First-principles data

low-density a-InGaZnO4 model with ρ = 5.24 g·cm⁻³, O atom (neighbours Ga at 1.81 Å (which has 3 O), Ga at 1.86 Å (4 O), Zn at 2.13 Å (4 O); 3.41 Å from the defect) at an O vacancy (charge +1; the missing O was bonded to 2 Ga and 1 Zn; nearest metals Ga at 1.8 Å, Ga at 1.8 Å, Zn at 2.1 Å, Zn at 2.9 Å and Zn at 3.6 Å); r²SCAN (remark: not checked against measurements; a learned potential made the glass; the structure isn't a minimum in HSE06; this form is never the stable one in HSE06); isotropic ¹⁷O hyperfine coupling -33.1 MHz; principal ¹⁷O hyperfine value (smallest in size) -21.2 MHz; principal ¹⁷O hyperfine value (middle in size) -21.6 MHz; principal ¹⁷O hyperfine value (largest in size) -56.5 MHz
amorphous multicomponent oxide with In, Ga and Zn cations in a mole ratio of 1:4:1, O atom (neighbours Ga at 1.83 Å (which has 4 O), Ga at 1.86 Å (4 O); H at 2.22 Å; 2.22 Å from the defect) at interstitial H (charge 0; as H on metal; nearest metals Zn at 1.7 Å, Ga at 2.1 Å, Ga at 2.6 Å, Ga at 2.7 Å and Ga at 3.1 Å); r²SCAN (remark: a learned potential made the glass; this form is never the stable one in HSE06); isotropic ¹⁷O hyperfine coupling -32.7 MHz; principal ¹⁷O hyperfine value (smallest in size) -17.3 MHz; principal ¹⁷O hyperfine value (middle in size) -17.7 MHz; principal ¹⁷O hyperfine value (largest in size) -63.2 MHz
a-InGaO (In:Ga = 1:1), O atom (neighbours Ga at 1.87 Å (which has 4 O), In at 2.19 Å (5 O), In at 2.26 Å (4 O), In at 2.65 Å (6 O); 3.09 Å from the defect) at an O vacancy (charge +1; the missing O was bonded to 2 In and 1 Ga; nearest metals Ga at 1.7 Å, In at 1.9 Å, In at 2.7 Å, Ga at 3.1 Å and Ga at 3.3 Å); LAK on r2SCAN geometries (remark: not checked against measurements; a learned potential made the glass; this form is never the stable one in HSE06); isotropic ¹⁷O hyperfine coupling -66.4 MHz; principal ¹⁷O hyperfine value (smallest in size) -50.0 MHz; principal ¹⁷O hyperfine value (middle in size) -50.5 MHz; principal ¹⁷O hyperfine value (largest in size) -98.8 MHz
amorphous multicomponent oxide with In, Ga and Zn cations in a mole ratio of 2:1:1, O atom (neighbours Ga at 1.87 Å (which has 4 O), Ga at 1.88 Å (4 O), In at 2.12 Å (4 O); 2.82 Å from the defect) at an O vacancy (charge +1; the missing O was bonded to 1 In, 1 Ga and 1 Zn; nearest metals Ga at 1.7 Å, In at 1.9 Å, Zn at 2.0 Å, Ga at 3.2 Å and Zn at 3.5 Å); HSE06 on r2SCAN geometries (remark: not checked against measurements; a learned potential made the glass; this form is never the stable one in HSE06); isotropic ¹⁷O hyperfine coupling -51.5 MHz; principal ¹⁷O hyperfine value (smallest in size) -42.3 MHz; principal ¹⁷O hyperfine value (middle in size) -42.5 MHz; principal ¹⁷O hyperfine value (largest in size) -69.6 MHz
amorphous In-Ga-Zn oxide (In:Ga:Zn = 1:1:4), O atom (neighbours Ga at 1.84 Å (which has 4 O), Zn at 1.86 Å (3 O), In at 2.14 Å (5 O); 2.74 Å from the defect) at an O vacancy (charge +1; the missing O was bonded to 1 In and 3 Zn; nearest metals Zn at 1.7 Å, Zn at 1.7 Å, Zn at 1.9 Å, In at 2.4 Å and Ga at 3.6 Å); LAK on r2SCAN geometries (remark: not checked against measurements; a learned potential made the glass; this form is never the stable one in HSE06); isotropic ¹⁷O hyperfine coupling -31.1 MHz; principal ¹⁷O hyperfine value (smallest in size) -21.6 MHz; principal ¹⁷O hyperfine value (middle in size) -21.7 MHz; principal ¹⁷O hyperfine value (largest in size) -49.8 MHz
a-InGaO (In:Ga = 1:2), O atom (neighbours Ga at 1.84 Å (which has 3 O), Ga at 1.88 Å (4 O), Ga at 2.01 Å (5 O); 3.0 Å from the defect) at an O vacancy (charge +1; the missing O was bonded to 3 Ga; nearest metals Ga at 2.0 Å, Ga at 2.1 Å, Ga at 2.4 Å, Ga at 2.8 Å and Ga at 3.3 Å); HSE06 on r2SCAN geometries (remark: not checked against measurements; a learned potential made the glass; this form is never the stable one in HSE06); isotropic ¹⁷O hyperfine coupling -42.2 MHz; principal ¹⁷O hyperfine value (smallest in size) -33.9 MHz; principal ¹⁷O hyperfine value (middle in size) -34.4 MHz; principal ¹⁷O hyperfine value (largest in size) -58.3 MHz
amorphous In-Zn oxide (In:Zn = 1:2), O atom (neighbours Zn at 1.92 Å (which has 5 O), In at 2.09 Å (6 O), In at 2.14 Å (5 O), Zn at 2.14 Å (5 O); 2.5 Å from the defect) at interstitial H (charge 0; as H on metal; nearest metals Zn at 1.7 Å, In at 2.2 Å, Zn at 2.3 Å, Zn at 2.7 Å and In at 3.2 Å); r²SCAN (remark: a learned potential made the glass; the structure isn't a minimum in HSE06; this form is never the stable one in HSE06); isotropic ¹⁷O hyperfine coupling -8.9 MHz; principal ¹⁷O hyperfine value (smallest in size) 6.1 MHz; principal ¹⁷O hyperfine value (middle in size) 6.1 MHz; principal ¹⁷O hyperfine value (largest in size) -39.0 MHz
amorphous multicomponent oxide with In, Ga and Zn cations in a mole ratio of 1:1:2, O atom (neighbours Zn at 1.94 Å (which has 5 O), Zn at 1.97 Å (4 O), Zn at 2.12 Å (4 O), In at 2.14 Å (4 O); 3.42 Å from the defect) at an O vacancy holding two H (charge +1; as H2; the missing O was bonded to 2 In and 2 Zn; nearest metals In at 2.1 Å, Zn at 2.3 Å, In at 2.6 Å, Zn at 3.0 Å and Ga at 3.4 Å); HSE06 on r2SCAN geometries (remark: not checked against measurements; a learned potential made the glass; it may ionize in a larger cell; this form is never the stable one in HSE06); isotropic ¹⁷O hyperfine coupling -88.0 MHz; principal ¹⁷O hyperfine value (smallest in size) -73.0 MHz; principal ¹⁷O hyperfine value (middle in size) -74.0 MHz; principal ¹⁷O hyperfine value (largest in size) -117 MHz
amorphous In-Ga-Zn oxide (In:Ga:Zn = 1:2:1), O atom (neighbours Zn at 1.97 Å (which has 4 O), Zn at 2.00 Å (4 O), In at 2.14 Å (4 O), In at 2.21 Å (6 O); 3.53 Å from the defect) at an O vacancy holding one H (charge 0; as H on metal; the missing O was bonded to 2 In, 1 Ga and 1 Zn; nearest metals In at 1.7 Å, Zn at 1.9 Å, Ga at 2.5 Å, In at 2.7 Å and Zn at 3.9 Å); HSE06 on r2SCAN geometries (remark: not checked against measurements; a learned potential made the glass; this form is never the stable one in HSE06); isotropic ¹⁷O hyperfine coupling -30.3 MHz; principal ¹⁷O hyperfine value (smallest in size) -24.7 MHz; principal ¹⁷O hyperfine value (middle in size) -24.9 MHz; principal ¹⁷O hyperfine value (largest in size) -41.4 MHz
amorphous multicomponent oxide with In, Ga and Zn cations in a mole ratio of 1:3:6, O atom (neighbours Zn at 2.07 Å (which has 4 O), In at 2.10 Å (5 O), Zn at 2.11 Å (5 O), In at 2.12 Å (4 O); 2.76 Å from the defect) at an O vacancy (charge +1; the missing O was bonded to 3 In and 1 Zn; nearest metals In at 2.3 Å, Zn at 2.5 Å, In at 2.5 Å, In at 2.6 Å and In at 3.0 Å); LAK on r2SCAN geometries (remark: not checked against measurements; a learned potential made the glass; it may ionize in a larger cell; this form is never the stable one in HSE06); isotropic ¹⁷O hyperfine coupling -81.0 MHz; principal ¹⁷O hyperfine value (smallest in size) -69.0 MHz; principal ¹⁷O hyperfine value (middle in size) -69.0 MHz; principal ¹⁷O hyperfine value (largest in size) -105 MHz
a-GaZnO (Ga:Zn = 1:2), O atom (neighbours Ga at 1.86 Å (which has 4 O), Zn at 1.99 Å (4 O), Zn at 2.08 Å (4 O), Zn at 2.15 Å (3 O); 3.47 Å from the defect) at an O vacancy (charge +1; the missing O was bonded to 4 Zn; nearest metals Zn at 1.8 Å, Zn at 2.4 Å, Zn at 2.5 Å, Zn at 2.5 Å and Ga at 3.2 Å); LAK on r2SCAN geometries (remark: not checked against measurements; a learned potential made the glass; this form is never the stable one in HSE06); isotropic ¹⁷O hyperfine coupling -62.8 MHz; principal ¹⁷O hyperfine value (smallest in size) -56.6 MHz; principal ¹⁷O hyperfine value (middle in size) -56.8 MHz; principal ¹⁷O hyperfine value (largest in size) -75.2 MHz
a-GaZnO (Ga:Zn = 1:1), O atom (neighbours Zn at 1.88 Å (which has 4 O), Zn at 1.88 Å (3 O), Zn at 1.88 Å (4 O); 3.33 Å from the defect) at an O vacancy (charge +1; the missing O was bonded to 1 Ga and 3 Zn; nearest metals Zn at 1.6 Å, Zn at 1.7 Å, Zn at 2.4 Å, Ga at 3.1 Å and Ga at 3.3 Å); HSE06 on r2SCAN geometries (remark: not checked against measurements; a learned potential made the glass; this form is never the stable one in HSE06); isotropic ¹⁷O hyperfine coupling -41.7 MHz; principal ¹⁷O hyperfine value (smallest in size) -32.7 MHz; principal ¹⁷O hyperfine value (middle in size) -33.3 MHz; principal ¹⁷O hyperfine value (largest in size) -59.0 MHz
amorphous multicomponent oxide with In, Ga and Zn cations in a mole ratio of 1:3:2, O atom (neighbours Ga at 1.81 Å (which has 4 O), Ga at 1.82 Å (3 O), Zn at 1.99 Å (5 O); 2.82 Å from the defect) at an O vacancy (charge +1; the missing O was bonded to 2 Ga and 1 Zn; nearest metals Ga at 1.8 Å, Ga at 1.9 Å, Zn at 2.7 Å, Ga at 3.5 Å and Zn at 3.6 Å); HSE06 on r2SCAN geometries (remark: not checked against measurements; a learned potential made the glass; this form is never the stable one in HSE06); isotropic ¹⁷O hyperfine coupling -29.3 MHz; principal ¹⁷O hyperfine value (smallest in size) -17.1 MHz; principal ¹⁷O hyperfine value (middle in size) -17.2 MHz; principal ¹⁷O hyperfine value (largest in size) -53.7 MHz
amorphous Ga-Zn oxide (Ga:Zn = 1:5), O atom (neighbours Zn at 1.94 Å (which has 4 O), Zn at 1.97 Å (3 O), Zn at 2.04 Å (4 O), Zn at 2.06 Å (4 O); 3.19 Å from the defect) at an O vacancy holding one H (charge 0; as H on metal; the missing O was bonded to 4 Zn; nearest metals Zn at 1.9 Å, Zn at 1.9 Å, Zn at 1.9 Å, Zn at 2.7 Å and Zn at 2.9 Å); r²SCAN (remark: not checked against measurements; a learned potential made the glass; it may ionize in a larger cell; this form is never the stable one in HSE06); isotropic ¹⁷O hyperfine coupling -44.6 MHz; principal ¹⁷O hyperfine value (smallest in size) -36.7 MHz; principal ¹⁷O hyperfine value (middle in size) -36.9 MHz; principal ¹⁷O hyperfine value (largest in size) -60.1 MHz
amorphous multicomponent oxide with In, Ga and Zn cations in a mole ratio of 2:1:3, O atom (neighbours Zn at 1.99 Å (which has 4 O), In at 2.17 Å (5 O), In at 2.17 Å (6 O), In at 2.22 Å (4 O); 2.69 Å from the defect) at an O vacancy holding one H (charge 0; as H on metal; the missing O was bonded to 3 In and 1 Zn; nearest metals In at 2.0 Å, In at 2.1 Å, Zn at 2.4 Å, Zn at 3.2 Å and Zn at 3.2 Å); LAK on r2SCAN geometries (remark: not checked against measurements; a learned potential made the glass; it may ionize in a larger cell; this form is never the stable one in HSE06); isotropic ¹⁷O hyperfine coupling -95.0 MHz; principal ¹⁷O hyperfine value (smallest in size) -84.0 MHz; principal ¹⁷O hyperfine value (middle in size) -84.0 MHz; principal ¹⁷O hyperfine value (largest in size) -118 MHz
amorphous In-Ga oxide (In:Ga = 1:5), O atom (neighbours Ga at 1.82 Å (which has 3 O), Ga at 2.04 Å (5 O), In at 2.14 Å (5 O); 3.03 Å from the defect) at an O vacancy (charge +1; the missing O was bonded to 3 Ga; nearest metals Ga at 1.8 Å, Ga at 2.2 Å, Ga at 2.4 Å, Ga at 3.4 Å and Ga at 3.5 Å); r²SCAN (remark: not checked against measurements; a learned potential made the glass; this form is never the stable one in HSE06); isotropic ¹⁷O hyperfine coupling -33.2 MHz; principal ¹⁷O hyperfine value (smallest in size) -20.9 MHz; principal ¹⁷O hyperfine value (middle in size) -21.3 MHz; principal ¹⁷O hyperfine value (largest in size) -57.4 MHz